| compound | space group | case | observed | theory | remark | result |
|---|---|---|---|---|---|---|
| monoclinic Y2TaAsO8 | Cm, #8 | biaxially strained by -1% in the (100) plane | - | r2SCAN | doubtful | directionally averaged hole effective mass (harmonic mean) 3.188 m_0 |
| monoclinic scandium niobate (ScNbO4) | P21, #4 | - | - | r2SCAN | doubtful | directionally averaged hole effective mass (harmonic mean) 1.821 m_0 |
| orthorhombic La3GeN3O2 | Fmm2, #42 | - | - | r2SCAN | - | formation enthalpy -2.1 eV per atom |
| YZrPt4 | F-43m | - | - | PBEsol | - | density 15.05 g cm⁻³; mean NN distance 2.807 Å; a-axis length 7.511 Å; average distance from the Y site to its 16 nearest neighbors 3.149 Å |
| orthorhombic ordered NaFeP0.25As0.75 | Pmm2, #25 | - | - | PBEsol | - | density 4.721 g cm⁻³; mean NN distance 2.475 Å; a-axis length 3.835 Å; unit-cell edge length b 7.666 Å; c 6.832 Å; average distance from the Fe site to its 8 nearest neighbors 2.495 Å |
| tetragonal C5SnN8 | I-4, #82 | - | - | PBE0@PBE | - | calculated band gap 2.8 eV |
| tetragonal Zn4Bi2S | P4/mmm, #123 | - | - | PBE | - | density 6.587 g cm⁻³; mean NN distance 2.795 Å; a-axis length 5.671 Å; c 5.577 Å; average distance from the Bi site to its 6 nearest neighbors 2.820 Å |
| Ni4Cd3Ge3 | P2/m | at 15 GPa | - | PBEsol | - | a-axis length 4.958 Å; unit-cell edge length b 3.914 Å; c 7.174 Å; density 9.422 g cm⁻³; mean NN distance 2.369 Å; shortest Cd–neighbor distance in the first coordination shell 2.490 Å |
| Ta5ZrC3Si3 | Cm | - | - | SevenNet-0 (machine-learned potential) | - | shear modulus (VRH average) 67.75 GPa; Young's modulus (Voigt–Reuss–Hill average) 182.1 GPa |
| trigonal Cd4Mg2S3Se3 | P3m1, #156 | - | - | revTPSS | - | m_e* 0.15 m_0 |
| Sr2ZrSnO6 | Amm2 | - | - | PBEsol | - | calculated band gap 2.3 eV |
| berndtite (tin disulfide) | P-3m1, #164 | biaxially strained by +2% in the (0001) plane | - | PBEsol+D3(BJ) | - | wavenumber of the lowest-lying optical phonon at the Brillouin zone centre (negative if imaginary) 202.2 cm-1 |
| Sn3STe2 | P-3m1 | +1% uniaxial strain along [0001] | - | PBE | - | V/N 30 A^3/atom |
| hexagonal NbPt6Si6 | P6/mmm, #191 | P = 10 GPa | - | PBE | - | calculated band gap 0.0 eV |
| gallium selenide (GaSe) | - | 2D form | - | PBE | - | mean NN distance 2.489 Å; thickness between the outermost atoms 4.837 Å; a-axis length 3.819 Å; average distance from the Se site to its 3 nearest neighbors 2.501 Å |
| VCrB7C | Pm | - | - | MACE-MPA-0 (machine-learned potential) | - | formation enthalpy -0.2 eV per atom |
| CdBe3SeTe3 | Pmm2 | - | - | MACE-MPA-0 (machine-learned potential) | - | V/N 24 A^3/atom |
| Sc2O3 | R3m | -1.2% uniaxial strain along [11-20] | unstrained Sc2O3 (bixbyite, Ia-3): band gap 6.3 eV | r2SCAN | - | calculated direct band gap 4.065 eV |
| sulvanite-type copper tantalum selenide | - | - | - | PBEsol | without LO-TO splitting | highest optical phonon frequency at Γ 279 cm-1 |
| rhombohedral ordered Mg0.6Zn0.4O | R-3m, #166 | - | - | PBEsol | - | a-axis length 2.997 Å; c 36.63 Å; density 4.960 g cm⁻³; mean NN distance 2.111 Å; shortest O–neighbor distance in the first coordination shell 2.098 Å; distance from O to its farthest first-shell neighbor 2.135 Å |
| tetragonal ordered Hf0.5Zr0.5O2 | P-4m2, #115 | +3% biaxial (100) strain at constant perpendicular cell length | - | r2SCAN | - | strain energy 22.85 meV per atom; direction-averaged in-plane stress σ_ip (positive for tension) 9.859 GPa |
| KLaSn2O6 | P4/mmm | - | - | vdW-DF-cx | doubtful | directionally averaged hole effective mass (harmonic mean) 2.381 m_0 |
| orthorhombic Cu6InBi | Pmm2, #25 | - | - | LDA | - | V/N 14 A^3/atom |
| zinc oxide (ZnO) | - | biaxially strained by -1.5% in the (0001) plane | - | PBE+D3(BJ) | - | strain energy 3.895 meV per atom; direction-averaged in-plane stress σ_ip (positive for tension) -3.218 GPa |